According to vdW-DF3-opt2, a (100) slab of tetragonal ZrNiGe (P4/nmm, no. 129) (13.3 Å film) has a work function of 4.18 eV. According to HSE, the (010) surface of HfPdSi2 (Pmc21) (20.9 Å film) has a work function of 3.41 eV. According to DFT-LDA, a (101) slab of tetragonal NiCu4Al5 (P4/mmm, no. 123) (11.6 Å film) has a work function of 4.62 eV. At the r²SCAN level, a slab cut parallel to the (100) plane of AuIn3 (about 10 Å thick, with Cu for the outermost In) (remark: doubtful: the cells may differ in a second way, such as a distortion that only some of them made, so their differences needn't come from the stated change) shows a work function of 4.30 eV. According to r²SCAN+D3(BJ), a (10-10) slab of rhombohedral Sc4RhCu2Ga (R-3m, no. 166) (6.6 Å film) has a work function of 3.46 eV. At the BEEF-vdW level, a (11-20) slab of rhombohedral CoPt2Ni4 (R3m, no. 160) (6.5 Å film) shows a work function of 4.95 eV. According to r²SCAN, a slab cut parallel to the (100) plane of ScGeO (about 7 Å thick (on the ordered crystal's own axes), with Lu for the outermost Sc) has a work function of 3.61 eV. According to SOGGA, a (110) film of TiCo2Si (about 8 Å thick, with Fe for the outermost Co) has a work function of 4.38 eV. According to HSE12s, a (100) slab of orthorhombic Rh2Pt (Pnma, no. 62) (8.1 Å film) has a work function of 4.43 eV. At the SG4 level, a (10-10) slab of rhombohedral Sc4Rh2CuZn (R-3m, no. 166) (5.3 Å film) shows a work function of 3.32 eV. At the GGA-PBEsol level, the (001) surface of Ca8PN4 (F-43m) (10.5 Å film) shows a work function of 2.13 eV. At the r²SCAN level, a (110) slab of cubic Ra2YMoO6 (Fm-3m, no. 225) (8.9 Å film) shows a work function of 2.80 eV.